* added Sn atom in a-SiO₂, in the 0 charge state, mean over the most stable site of each cell: r²SCAN (remark: this method missed its lab check; a learned potential made the glass) first-neighbour distance of the Sn atom 2.03 Å
* extra Si atom adsorbed on the terminating Si layer of CrB-type ZrSi(010), lowest-energy termination, no surface reconstruction: r²SCAN (remark: not checked against measurements) Vineyard attempt frequency along [001] 9.2 THz, abs(ν‡), imaginary mode at the transition state, along [001] 3.6 THz